DFT results

With harmonic transition-state theory on rev-vdW-DF2, we obtain for the surface reaction Mo(NH2)I(ads) → Mo(NH2)(ads) + I(ads) on the Mo/N-terminated (001) plane of β-Mo2N (remark: this method missed its lab check on barriers) a log10 of the backward rate constant in s⁻¹ (300 °C, per site at unit coverages) of 11.0. With harmonic transition-state theory on optB88-vdW//rev-vdW-DF2, we obtain for NH* → H* + N* on C-precovered Rh(111) (4.0 C/nm²) (lateral cell area: 1.01 nm²) (remark: the same calculation in rev-vdW-DF2 missed its lab check on clean surfaces' barriers) a log10 of the backward rate constant in s⁻¹ (300 °C, per site at unit coverages) of 5.9. Calculations on the formation of Ir* and F* from IrF* on the Ir(211) surface with B preadsorbed at an areal density of 16.4 nm⁻² (lateral cell area: 1.09 nm²) with harmonic transition-state theory on r²SCAN+rVV10//rev-vdW-DF2 (remark: the same calculation in rev-vdW-DF2 missed its lab check on clean surfaces' barriers; the surface itself rearranges; an adsorbed state may be short-lived; the saddle has no imaginary mode on a rigid slab) yield a log10 of the backward rate constant in s⁻¹ (300 °C, per site at unit coverages) of -4.4. Calculations on the Mo(CH3)I3* fragmentation step giving MoI3* + CH3* on an Mo(110) slab with harmonic transition-state theory on rev-vdW-DF2 (remark: this method missed its lab check on barriers; a bond is so stretched that an adsorbate may be little more than its pieces; DFT didn't follow the whole path; the saddle is mainly another motion than the bond's breaking; further bonds break past the saddle) yield a log10 of the backward rate constant in s⁻¹ (300 °C, per site at unit coverages) of 3.0. Calculations on *SiI2 → *SiI + *I on TaSi2(10-12) (Si-terminated) with harmonic transition-state theory on optB88-vdW//rev-vdW-DF2 (remark: the same calculation in rev-vdW-DF2 missed its lab check on barriers; the surface itself rearranges) yield a log10 of the backward rate constant in s⁻¹ (300 °C, per site at unit coverages) of 4.9. Calculations on the elementary step *SiCH2CHCH2 → *CH2CHCH2 + *Si on the Ni/Si-terminated (111) facet of NiSi with harmonic transition-state theory on r²SCAN+rVV10//rev-vdW-DF2 (remark: the same calculation in rev-vdW-DF2 missed its lab check on barriers) yield a log10 of the backward rate constant in s⁻¹ (300 °C, per site at unit coverages) of 2.9. Calculations on the reaction SiClI3* → SiClI2* + I* on Si-terminated hexagonal MoSi2(10-11) with harmonic transition-state theory on rev-vdW-DF2 (remark: this method missed its lab check on barriers; the surface itself rearranges; the saddle has no imaginary mode on a rigid slab) yield a log10 of the backward rate constant in s⁻¹ (300 °C, per site at unit coverages) of -2.3. Calculations on the Langmuir–Hinshelwood step RuCl(CO)3* + AlH3Cl* → RuHCl(CO)3* + AlH2Cl* on Ru(0001) with harmonic transition-state theory on RPBE//rev-vdW-DF2 (remark: a ligand is bound by another atom than usual; only an estimate, as no saddle converged) yield a log10 of the backward rate constant in s⁻¹ (300 °C, per site at unit coverages) of 9.4. Calculations on the adsorbed-state dissociation Cu(P(CH3)3)* → Cu* + P(CH3)3* on θ-CuAl2(001) terminated by Al with harmonic transition-state theory on r²SCAN+rVV10//rev-vdW-DF2 (remark: the same calculation in rev-vdW-DF2 missed its lab check on barriers; the surface itself rearranges) yield a log10 of the backward rate constant in s⁻¹ (300 °C, per site at unit coverages) of 8.7. Calculations on WOBr3(ads) → WOBr2(ads) + Br(ads) on the W(110) surface with harmonic transition-state theory on RPBE//rev-vdW-DF2 (remark: the barrier may be too low, as DFT didn't follow the whole path; the path may not begin at the reactant's pose; DFT didn't follow the whole path) yield a log10 of the backward rate constant in s⁻¹ (300 °C, per site at unit coverages) of 7.9. With harmonic transition-state theory on r²SCAN+rVV10//rev-vdW-DF2, we obtain for SiH3I_ads → SiH3_ads + I_ads on silicon-terminated TiSi2(111) with the C54 structure (remark: the same calculation in rev-vdW-DF2 missed its lab check on barriers; it probably has a faster way to split) a log10 of the backward rate constant in s⁻¹ (300 °C, per site at unit coverages) of 3.9 and a log10 of the reaction probability per collision from the gas (300 °C) of -3.0. With harmonic transition-state theory on optB88-vdW//rev-vdW-DF2, we obtain for the conversion of an adsorbed C6 ring into an adsorbed C6 chain on the Si termination of CoSi2(111) (chain-C6: a chain of bare carbon atoms, ring-C6: a ring of bare carbon atoms) (remark: the same calculation in rev-vdW-DF2 missed its lab check on barriers; the surface itself rearranges) a log10 of the backward rate constant in s⁻¹ (300 °C) of -5.6. Calculations on the reaction AlCpI2* → AlCpI* + I* on Al/Co-terminated CoAl(110) with harmonic transition-state theory on optB88-vdW//rev-vdW-DF2 (remark: the same calculation in rev-vdW-DF2 missed its lab check on barriers; close to its periodic image, so may depend on the cell's size; the barrier may be far too high, as the path may not begin at the reactant's lowest pose; no saddle was found on the path) yield a log10 of the backward rate constant in s⁻¹ (300 °C, per site at unit coverages) of 8.8 and a log10 of the reaction probability per collision from the gas (300 °C) of 0.0. With harmonic transition-state theory on RPBE//rev-vdW-DF2, we obtain for the reaction CH3C(CH3)O* + O* → CH3C(CH2)O* + OH* on the Cu(111) surface a log10 of the backward rate constant in s⁻¹ (300 °C, per site at unit coverages) of 11.9. With harmonic transition-state theory on RPBE//rev-vdW-DF2, we obtain for W(CO)6* → W(CO)5* + CO* on Si-terminated tetragonal WSi2(112) (remark: the barrier may be far too high, as the path may not begin at the reactant's lowest pose) a log10 of the backward rate constant in s⁻¹ (300 °C, per site at unit coverages) of 7.1 and a log10 of the reaction probability per collision from the gas (300 °C) of -18.5. With harmonic transition-state theory on optB88-vdW//rev-vdW-DF2, we obtain for the reaction CH4* → CH3* + H* on Al-terminated RuAl(100) precovered with 5.6 CH3 per nm² (lateral cell area: 1.07 nm²) (remark: the same calculation in rev-vdW-DF2 missed its lab check on clean surfaces' barriers; the layer rearranges into a higher form than its reference, and a lower one may exist) a log10 of the backward rate constant in s⁻¹ (300 °C, per site at unit coverages) of 3.0. Calculations on the decomposition of chemisorbed or physisorbed AlH(CH3)2F to surface-bound Al(CH3)2F and H on Al/Ir-terminated IrAl(110) with harmonic transition-state theory on RPBE//rev-vdW-DF2 yield a log10 of the backward rate constant in s⁻¹ (300 °C, per site at unit coverages) of 10.9. With harmonic transition-state theory on rev-vdW-DF2, we obtain for SiI3CH3* decomposition to CH3* + SiI3* on an Si-terminated PtSi(011) slab with axes labelled so that b < a < c (remark: this method missed its lab check on barriers; a pose with a barely broken bond is lower; only an estimate, as no saddle converged; further bonds break past the saddle) a log10 of the backward rate constant in s⁻¹ (300 °C, per site at unit coverages) of -11.8.